We ran LDA on r2SCAN+rVV10 geometries on a Pca2_1 HfO$_2$ (011) slab in vacuum (8 cation layers) (P along c, adsorption of 2 OH⁻ on the P+ surface and 2 H⁺ on the P− surface per 37 Å²) (remark: not checked against measurements; includes the effect of the field from its faces' net charge; it may have no barrier to the lower form; rough, as the bare film leaves this phase; only metastable) and found that its E$_{ads}$ per charge pair put on the faces of the bare film by taking up H$_2$O (negative if favourable) is -1.285 eV.

When a Pca2_1 ZrO$_2$ (001) slab in vacuum (6 cation layers) (polar axis [001], adsorbates: Cl⁻ (positive face) and H⁺ (negative face), 1 each per 27 Å²) is calculated with HSE06 on r2SCAN+rVV10 geometries (remark: not checked against measurements; rough, as the bare film leaves this phase), the E$_{ads}$ per charge pair put on the faces of the bare film by taking up HCl (negative if favourable) is -1.348 eV.

When a free-standing (011) film of 8 cation layers cut from polar orthorhombic (Pca21) Hf0.5Zr0.5O2 (polar axis c, Hf and Zr in alternate planes, with 1 × (Cl⁻ added on the positive face and H⁺ added on the negative face) per 37 Å² cell) is calculated with r2SCAN+rVV10 (remark: not checked against measurements; rough, as the bare film leaves this phase), the E$_{ads}$ per charge pair put on the faces of the bare film by taking up HCl (negative if favourable) is -1.756 eV.

We ran one-shot HSE06 on r2SCAN+rVV10 orbitals and geometries on the 2-cation-layer free-standing (0001) slab of hexagonal wurtzite ZnO (P63mc) (2×2 slab, F⁻ on the positive side and H⁺ on the negative side, each at a coverage of 2 per 36 Å²) (remark: not checked against measurements; rough, as the bare film leaves this phase) and found that its E$_{ads}$ per charge pair put on the faces of the bare film by taking up HF (negative if favourable) is -0.947 eV.